Calculated properties

With TASK, we obtain for an O vacancy with added N near the interface of monoclinic HfO2(001) on amorphous SiO2 (defect depth 1.5 Å from interface 1, host m-HfO2) (remark: one site in one model; a metastable level in HSE06; includes a wider rearrangement of the stack; the same calculation in HSE06 missed its lab check) an ε(+5/+4) − E_VBM (monoclinic HfO2) of 0.76 eV, an ε(+2/+1) − E_VBM (monoclinic HfO2) of 1.90 eV and an ε(+1/0) − E_VBM (monoclinic HfO2) of 0.87 eV.